Calculations on cubic PdBaAs (space group P213) with r2SCAN yield a ΔE_f of -1.06 eV atom⁻¹.
With r2SCAN, we obtain for tetragonal Ni2ScSi3 (space group I4/mmm) a ΔE_f of -0.68 eV atom⁻¹.
As measured, Na3PO4 (P-421c) has a formation enthalpy of -457 kcal/mol (298 K). With r2SCAN+rVV10, we obtain for orthorhombic Na3PO4 (space group Pmn21) a ΔE_f of -2.38 eV atom⁻¹.
Calculations on LaAg2Sb2 (space group P4/nmm) with r2SCAN+rVV10 yield a ΔE_f of -0.49 eV atom⁻¹.
With r2SCAN, we obtain for ScZnAl (space group Immm) a ΔE_f of -0.47 eV atom⁻¹.
Calculations on orthorhombic Sn2Ti (space group Fddd) with r2SCAN yield a ΔE_f of -0.18 eV atom⁻¹.
With r2SCAN+rVV10, we obtain for orthorhombic SnCs2As2 (space group Ibam) a ΔE_f of -0.60 eV atom⁻¹.
Experiment gives GeTe (R3m) a formation enthalpy of -33.5 kJ/mol, or -0.174 eV/atom. With r2SCAN+rVV10, we obtain for orthorhombic GeTe (space group Pnma) a ΔE_f of -0.01 eV atom⁻¹.
With r2SCAN+rVV10, we obtain for orthorhombic TaAcO4 (space group Cmc21) a ΔE_f of -3.58 eV atom⁻¹.
With vdW-DF3-opt2, we obtain for monoclinic SnSc2Te4 (space group C2/m) a ΔE_f of -0.93 eV atom⁻¹.
With r2SCAN+rVV10, we obtain for trigonal InGeTe (space group P3m1) a ΔE_f of 0.02 eV atom⁻¹.
With r2SCAN, we obtain for half-Heusler MnCoTe a ΔE_f of -0.15 eV atom⁻¹.